Relaxed structures from a DFT study of interstitial F at the Si core of the 30° Shockley partial in SiC (F-43m)

They can include metastable forms and reference structures, such as a clean host or a free molecule. Learned potentials proposed many of the starting structures, and made any amorphous part.

The defect in the dipole's cell (C288FSi288, net moment 1 μB), relaxed in r2SCAN:
577
Lattice="16.4965 -15.1155 0.7512 15.6266 15.1155 -0.6638 0 0 12.3218" pbc="T T T"
C 9.608 7.231 -0.272
Si 20.336 5.348 -0.168
C 20.321 7.226 -0.172
Si 11.405 7.853 -0.189
Si 22.091 7.86 -0.226
C 11.423 9.752 -0.168
C 16.85 2.197 -0.056
Si 13.271 2.824 -0.091
Si 18.611 2.832 -0.082
C 13.222 4.711 -0.143
C 18.57 4.715 -0.125
Si 15.003 5.337 -0.123
C 14.986 7.224 -0.133
Si 16.766 7.849 -0.129
C 16.772 9.737 -0.104
Si 13.221 10.369 -0.108
Si 18.549 10.362 -0.123
C 18.571 12.247 -0.071
Si 11.668 0.3 0.042
Si 16.93 0.31 0.031
C 13.269 12.263 -0.037
Si 15.07 12.897 -0.018
C 9.974 -0.363 0.117
Si 9.989 -2.252 0.231
Si 20.621 -2.193 0.175
C 22.521 -5.334 0.317
C 24.325 -2.765 0.327
Si 8.253 -4.815 0.368
Si 24.316 -4.689 0.386
C 8.273 -2.995 0.362
C 6.463 -5.393 0.455
Si 4.708 -2.234 0.549
Si 26.157 -2.193 0.631
C 4.737 -0.337 0.659
Si 3.052 0.32 0.745
C 31.683 -0.321 0.846
C 26.324 -0.295 0.878
Si 29.93 0.32 0.896
C 3.239 2.211 0.915
Si 5.061 2.822 0.976
Si 24.686 0.515 1.1
Si 26.532 2.893 1.119
C 5.1 4.714 1.059
C 24.752 2.337 1.207
C 26.544 4.761 1.163
Si 6.905 5.32 1.191
Si 8.708 7.874 1.242
C 7.369 -0.502 1.261
C 8.785 2.146 1.318
C 10.525 4.703 1.328
Si 22.993 5.383 1.289
C 22.985 7.25 1.298
C 23.048 -0.312 1.407
Si 10.565 2.81 1.385
Si 21.263 2.848 1.394
C 15.902 4.711 1.425
C 21.235 4.728 1.364
Si 12.313 5.334 1.38
Si 17.674 5.34 1.414
C 12.304 7.227 1.364
C 17.657 7.224 1.406
Si 14.092 7.851 1.404
Si 19.43 7.851 1.379
C 14.107 9.743 1.431
C 19.431 9.731 1.399
Si 15.893 10.369 1.446
Si 19.59 0.321 1.549
C 14.178 2.195 1.472
C 19.513 2.204 1.463
Si 15.947 2.825 1.473
C 15.936 12.26 1.508
Si 17.723 12.895 1.496
C 12.523 -0.326 1.621
C 17.841 -0.319 1.585
Si 9.002 0.269 1.573
Si 14.277 0.31 1.584
C 14.4 -12.902 1.693
Si 16.188 -12.27 1.673
C 16.231 -10.382 1.732
Si 18.02 -9.754 1.744
Si 16.219 -4.719 1.74
C 16.171 -2.835 1.69
Si 12.608 -2.21 1.708
Si 17.938 -2.204 1.684
Si 12.692 -9.736 1.777
C 12.69 -7.858 1.797
C 18.032 -7.864 1.766
Si 14.466 -7.23 1.766
Si 19.82 -7.238 1.803
C 14.445 -5.348 1.754
C 19.811 -5.348 1.782
Si 10.888 -4.734 1.818
Si 21.596 -4.714 1.827
C 10.854 -2.854 1.782
C 21.553 -2.825 1.758
Si 7.36 -2.303 1.842
Si 23.324 -2.161 1.767
C 23.416 -7.884 1.92
Si 9.136 -7.248 1.897
C 9.124 -5.382 1.911
C 25.22 -5.326 1.965
Si 5.576 -4.763 2.009
C 5.59 -2.892 2.038
Si 27.024 -4.723 2.113
Si 5.8 0.275 2.115
C 27.063 -2.816 2.189
Si 28.883 -2.215 2.262
C 2.192 -0.325 2.277
Si 0.448 0.317 2.326
C 29.01 -0.317 2.415
Si 27.281 0.339 2.519
C 5.99 2.154 2.506
C 27.364 2.23 2.646
Si 25.666 5.378 2.731
F 24.761 0.362 2.77
Si 7.819 2.745 2.782
Si 23.888 2.914 2.822
C 7.814 4.665 2.767
C 23.887 4.768 2.814
Si 9.608 5.32 2.841
C 9.608 7.23 2.808
C 22.166 2.217 2.937
C 13.218 4.707 2.937
Si 20.34 5.349 2.911
C 14.987 7.224 2.946
C 20.323 7.229 2.907
Si 11.404 7.854 2.89
Si 22.093 7.866 2.851
C 11.421 9.754 2.911
Si 22.228 0.336 3.025
C 11.481 2.184 2.967
C 16.854 2.197 3.023
Si 13.265 2.819 2.991
Si 18.614 2.83 2.998
C 18.573 4.715 2.953
Si 15.001 5.335 2.957
Si 16.768 7.851 2.951
C 16.778 9.741 2.975
Si 13.218 10.37 2.973
Si 18.559 10.367 2.956
C 13.262 12.265 3.044
C 18.602 12.259 3.007
C 15.189 -0.321 3.129
C 20.5 -0.313 3.118
Si 11.585 0.302 3.135
Si 16.941 0.312 3.11
Si 15.062 12.897 3.062
C 17.061 -12.903 3.201
Si 18.86 -12.273 3.214
C 13.51 -2.841 3.247
C 18.855 -2.832 3.25
Si 15.271 -2.206 3.218
C 9.79 -0.344 3.217
Si 13.528 -12.263 3.252
C 13.565 -10.376 3.304
C 18.907 -10.383 3.285
Si 20.705 -9.762 3.34
Si 15.348 -9.748 3.282
C 15.354 -7.861 3.303
Si 17.137 -7.234 3.303
C 11.785 -5.36 3.343
C 17.12 -5.347 3.289
Si 13.553 -4.723 3.295
Si 18.902 -4.721 3.306
Si 9.945 -2.219 3.315
Si 20.63 -2.2 3.263
C 10.032 -7.873 3.41
C 20.723 -7.865 3.357
Si 11.803 -7.236 3.351
Si 22.518 -7.239 3.432
C 22.522 -5.326 3.398
C 24.327 -2.732 3.413
C 6.455 -5.376 3.534
Si 8.218 -4.736 3.453
Si 24.318 -4.673 3.467
C 8.18 -2.819 3.453
Si 4.769 -2.242 3.624
C 4.949 -0.349 3.715
Si 26.185 -2.188 3.752
Si 3.151 0.304 3.806
C 31.658 -0.322 3.926
Si 29.915 0.321 3.987
C 3.263 2.199 3.988
Si 5.076 2.811 4.049
C 26.462 -0.316 4.134
C 5.105 4.709 4.132
Si 26.546 2.904 4.236
C 26.551 4.767 4.256
Si 6.907 5.319 4.267
Si 8.708 7.873 4.321
Si 24.817 0.512 4.431
C 8.751 2.127 4.418
C 24.779 2.336 4.39
C 10.517 4.693 4.41
C 21.234 4.726 4.442
Si 22.99 5.386 4.37
C 12.302 7.223 4.443
C 22.984 7.251 4.371
C 14.181 2.195 4.549
C 19.511 2.204 4.542
Si 10.551 2.796 4.472
Si 15.949 2.825 4.55
Si 21.261 2.845 4.486
C 15.902 4.711 4.504
Si 12.309 5.329 4.46
Si 17.674 5.339 4.494
C 17.656 7.223 4.485
Si 14.091 7.849 4.483
Si 19.429 7.849 4.458
C 14.107 9.741 4.509
C 19.428 9.728 4.482
Si 15.894 10.368 4.524
Si 14.281 0.309 4.645
Si 19.585 0.321 4.639
C 15.938 12.26 4.582
Si 17.726 12.896 4.567
C 12.53 -0.329 4.668
C 17.837 -0.319 4.666
C 23.179 -0.278 4.665
C 14.394 -12.9 4.773
Si 16.184 -12.268 4.752
C 16.23 -10.38 4.812
Si 18.018 -9.75 4.825
C 18.032 -7.861 4.847
Si 14.467 -7.229 4.849
C 14.446 -5.347 4.838
Si 16.219 -4.718 4.822
C 10.855 -2.859 4.837
C 16.17 -2.835 4.772
C 21.569 -2.811 4.845
Si 12.609 -2.212 4.775
Si 17.937 -2.204 4.767
Si 8.93 0.262 4.823
Si 12.696 -9.732 4.864
C 12.692 -7.855 4.881
Si 19.821 -7.235 4.883
C 19.814 -5.343 4.863
Si 10.889 -4.737 4.884
Si 21.601 -4.708 4.912
Si 23.353 -2.159 4.889
C 23.417 -7.885 4.998
Si 9.136 -7.25 4.957
C 9.125 -5.385 4.955
C 25.219 -5.327 5.045
Si 5.573 -4.769 5.1
C 5.577 -2.902 5.15
Si 7.337 -2.297 5.103
Si 27.027 -4.735 5.2
C 27.071 -2.845 5.288
C 2.206 -0.323 5.32
Si 28.89 -2.218 5.355
Si 0.457 0.316 5.382
Si 5.723 0.292 5.368
C 29.052 -0.322 5.533
Si 27.328 0.333 5.641
C 5.958 2.178 5.605
C 7.341 -0.49 5.681
C 27.395 2.23 5.743
C 7.808 4.673 5.849
Si 25.656 5.395 5.815
Si 7.8 2.76 5.873
Si 23.876 2.938 5.923
C 23.875 4.794 5.897
Si 9.606 5.321 5.922
C 9.609 7.23 5.888
Si 22.09 7.86 5.93
C 11.498 2.185 6.045
C 22.151 2.231 6.025
C 13.222 4.71 6.017
C 18.57 4.714 6.033
Si 15.002 5.336 6.037
Si 20.336 5.347 5.991
C 14.986 7.224 6.026
C 20.321 7.225 5.986
Si 11.406 7.849 5.972
Si 16.766 7.849 6.03
C 11.427 9.744 5.994
Si 18.549 10.362 6.037
Si 22.219 0.347 6.141
C 16.85 2.197 6.103
Si 13.271 2.824 6.068
Si 18.612 2.831 6.078
C 16.772 9.737 6.055
Si 13.224 10.365 6.054
C 18.571 12.247 6.089
C 13.276 12.257 6.126
Si 15.076 12.896 6.144
C 15.172 -0.32 6.21
C 20.484 -0.306 6.191
Si 11.667 0.3 6.202
Si 16.932 0.31 6.19
C 17.066 -12.904 6.275
Si 13.542 -12.259 6.341
Si 18.865 -12.274 6.287
C 13.5 -2.836 6.328
C 18.854 -2.832 6.329
Si 15.265 -2.204 6.298
Si 20.625 -2.193 6.344
C 9.974 -0.363 6.277
C 13.572 -10.373 6.387
C 18.909 -10.384 6.359
Si 20.706 -9.767 6.417
Si 15.352 -9.745 6.364
C 15.357 -7.86 6.384
C 20.723 -7.868 6.436
Si 11.799 -7.228 6.432
Si 17.138 -7.233 6.385
C 11.776 -5.35 6.424
C 17.122 -5.346 6.37
Si 13.548 -4.719 6.377
Si 18.903 -4.719 6.386
Si 9.989 -2.252 6.391
C 10.023 -7.851 6.492
Si 22.518 -7.242 6.512
C 22.521 -5.333 6.48
Si 8.253 -4.815 6.527
C 8.273 -2.995 6.522
C 24.322 -2.762 6.501
C 6.463 -5.393 6.612
Si 24.316 -4.688 6.552
Si 4.708 -2.234 6.708
Si 26.154 -2.184 6.813
C 4.738 -0.337 6.819
Si 3.053 0.32 6.905
C 31.702 -0.323 7.01
C 26.309 -0.284 7.109
Si 29.958 0.318 7.066
C 3.24 2.211 7.075
Si 5.062 2.821 7.136
C 5.1 4.714 7.22
Si 26.53 2.902 7.302
C 26.546 4.769 7.331
C 7.369 -0.502 7.421
C 24.753 2.356 7.425
Si 6.906 5.319 7.352
Si 8.709 7.87 7.402
C 8.785 2.145 7.479
Si 10.565 2.809 7.545
C 10.525 4.701 7.489
C 21.23 4.735 7.526
Si 12.313 5.332 7.541
Si 22.986 5.401 7.452
C 12.306 7.223 7.525
C 22.981 7.263 7.457
Si 19.43 7.852 7.538
C 14.177 2.195 7.632
C 19.508 2.208 7.625
Si 15.945 2.826 7.632
Si 21.257 2.855 7.565
C 15.901 4.711 7.585
Si 17.673 5.341 7.574
C 17.657 7.224 7.565
Si 14.093 7.849 7.565
C 14.109 9.739 7.592
C 19.43 9.732 7.558
Si 15.895 10.367 7.608
C 17.835 -0.318 7.745
C 23.085 -0.305 7.667
Si 9.002 0.269 7.733
Si 14.275 0.31 7.742
Si 19.583 0.323 7.716
C 15.939 12.258 7.67
Si 17.726 12.894 7.658
Si 16.195 -12.269 7.834
Si 17.937 -2.202 7.846
C 12.522 -0.325 7.78
Si 24.726 0.534 7.752
C 14.413 -12.901 7.856
C 16.235 -10.38 7.893
Si 18.022 -9.752 7.905
Si 12.694 -9.732 7.941
C 18.033 -7.863 7.928
Si 14.467 -7.228 7.928
C 14.446 -5.347 7.915
C 19.811 -5.346 7.944
Si 16.219 -4.718 7.901
C 10.854 -2.852 7.943
C 16.17 -2.834 7.851
C 21.556 -2.822 7.925
Si 12.608 -2.209 7.868
C 12.691 -7.855 7.959
Si 19.821 -7.237 7.964
Si 10.888 -4.732 7.978
Si 21.597 -4.712 7.991
Si 7.36 -2.303 8.002
Si 23.331 -2.161 7.954
C 23.417 -7.885 8.081
Si 9.134 -7.243 8.058
C 9.124 -5.377 8.071
C 25.223 -5.332 8.126
Si 5.576 -4.762 8.168
C 5.59 -2.892 8.198
Si 27.028 -4.731 8.271
C 27.071 -2.834 8.346
Si 5.8 0.274 8.276
Si 28.891 -2.219 8.421
C 2.2 -0.327 8.44
Si 0.459 0.316 8.489
C 29.037 -0.321 8.572
Si 27.306 0.33 8.661
C 5.99 2.154 8.667
C 27.385 2.228 8.806
Si 7.819 2.744 8.943
C 7.814 4.664 8.928
Si 25.659 5.391 8.892
Si 23.883 2.959 8.985
C 23.873 4.807 8.975
Si 9.608 5.319 9.002
C 9.609 7.227 8.969
Si 22.09 7.874 9.012
C 11.481 2.184 9.128
C 22.158 2.231 9.101
C 13.218 4.707 9.099
C 18.569 4.718 9.114
Si 15.001 5.334 9.119
Si 20.334 5.356 9.071
C 14.987 7.223 9.108
C 20.321 7.235 9.067
Si 11.405 7.85 9.051
Si 16.769 7.851 9.112
C 11.424 9.748 9.071
C 16.778 9.74 9.137
Si 13.22 10.367 9.133
Si 18.56 10.366 9.118
Si 22.212 0.339 9.203
C 16.848 2.199 9.183
Si 13.265 2.819 9.152
Si 18.607 2.834 9.158
C 13.266 12.261 9.204
C 18.603 12.258 9.169
Si 15.065 12.896 9.223
C 15.183 -0.321 9.288
C 20.479 -0.307 9.28
Si 11.585 0.302 9.295
Si 16.933 0.313 9.268
C 17.067 -12.903 9.363
Si 13.538 -12.262 9.413
Si 18.863 -12.273 9.375
C 18.909 -10.383 9.446
Si 15.351 -9.746 9.443
C 13.509 -2.84 9.408
C 18.852 -2.831 9.411
Si 15.269 -2.206 9.378
Si 20.625 -2.193 9.425
C 9.79 -0.343 9.378
C 13.57 -10.374 9.464
Si 20.706 -9.762 9.501
C 15.356 -7.86 9.464
C 20.723 -7.865 9.517
Si 11.803 -7.232 9.511
Si 17.138 -7.233 9.464
C 11.785 -5.357 9.503
C 17.121 -5.346 9.45
Si 13.553 -4.721 9.456
Si 18.902 -4.719 9.467
Si 9.945 -2.218 9.476
C 10.031 -7.863 9.571
Si 22.518 -7.24 9.593
C 22.523 -5.329 9.56
Si 8.218 -4.732 9.615
Si 24.32 -4.682 9.628
C 8.179 -2.817 9.615
C 24.333 -2.75 9.571
C 6.454 -5.37 9.695
Si 4.77 -2.243 9.786
Si 26.182 -2.192 9.884
C 4.951 -0.35 9.877
Si 3.153 0.304 9.97
C 31.667 -0.323 10.087
Si 29.925 0.319 10.141
Si 24.778 0.532 10.117
C 26.425 -0.317 10.191
C 3.264 2.198 10.15
Si 5.077 2.811 10.21
C 5.106 4.709 10.293
Si 26.542 2.909 10.377
C 26.551 4.774 10.41
Si 6.908 5.318 10.428
C 24.781 2.35 10.494
Si 22.983 5.404 10.528
C 22.98 7.264 10.535
Si 8.709 7.871 10.481
C 8.751 2.127 10.579
Si 10.552 2.796 10.633
Si 21.249 2.857 10.637
C 10.517 4.693 10.572
C 21.228 4.737 10.602
Si 12.31 5.329 10.622
C 12.302 7.223 10.605
C 17.657 7.223 10.648
Si 14.091 7.849 10.645
Si 19.429 7.851 10.621
C 19.428 9.729 10.644
C 14.18 2.195 10.711
C 19.5 2.208 10.7
Si 15.947 2.826 10.712
C 15.902 4.711 10.666
Si 17.673 5.34 10.656
C 14.107 9.741 10.671
Si 15.894 10.368 10.686
C 15.937 12.26 10.745
Si 17.726 12.895 10.729
C 12.529 -0.328 10.829
C 17.821 -0.319 10.823
C 23.193 -0.272 10.754
Si 14.279 0.309 10.806
Si 19.561 0.324 10.789
C 14.402 -12.901 10.933
Si 16.188 -12.268 10.913
C 16.168 -2.835 10.933
Si 12.609 -2.212 10.936
Si 17.932 -2.203 10.927
C 16.232 -10.379 10.973
Si 12.696 -9.73 11.021
Si 18.019 -9.749 10.985
C 12.692 -7.853 11.041
C 18.033 -7.86 11.008
Si 14.467 -7.228 11.01
Si 19.822 -7.234 11.043
C 14.445 -5.347 10.998
C 19.815 -5.342 11.024
Si 10.889 -4.736 11.045
Si 16.218 -4.718 10.983
C 10.855 -2.858 10.998
C 21.571 -2.808 11.002
Si 23.357 -2.146 11.029
Si 8.93 0.262 10.985
Si 9.134 -7.245 11.119
C 9.125 -5.381 11.116
Si 21.602 -4.705 11.071
C 23.417 -7.887 11.159
C 25.221 -5.332 11.204
Si 5.573 -4.768 11.263
C 5.578 -2.901 11.313
Si 7.338 -2.296 11.265
Si 27.027 -4.734 11.353
C 27.068 -2.841 11.431
Si 28.887 -2.217 11.506
C 2.204 -0.323 11.484
Si 0.454 0.316 11.545
Si 5.724 0.291 11.53
C 29.031 -0.321 11.667
Si 27.295 0.332 11.724
C 7.341 -0.49 11.844
C 5.958 2.178 11.766
C 27.389 2.226 11.88
Si 7.8 2.76 12.034
Si 23.875 2.937 12.026
C 7.808 4.673 12.01
C 23.875 4.793 12.044
Si 25.656 5.394 11.968
Si 9.606 5.322 12.084
Si 22.188 0.347 12.223
C 11.498 2.186 12.207
C 22.146 2.233 12.163
C 20.462 -0.307 12.326
C 17.065 -12.904 12.438
Si 18.864 -12.275 12.45
C 15.171 -0.32 12.373
Si 13.537 -12.262 12.493
C 13.57 -10.375 12.545
C 18.908 -10.384 12.521
Si 15.351 -9.747 12.523
C 15.356 -7.861 12.545
Si 17.138 -7.234 12.545
C 17.121 -5.347 12.531
Si 13.548 -4.719 12.537
Si 18.903 -4.719 12.546
C 13.5 -2.836 12.49
C 18.851 -2.833 12.488
Si 15.264 -2.205 12.46
Si 20.706 -9.767 12.578
C 20.723 -7.868 12.596
Si 11.799 -7.229 12.592
C 11.776 -5.351 12.585
C 10.023 -7.852 12.651
Si 22.518 -7.243 12.672
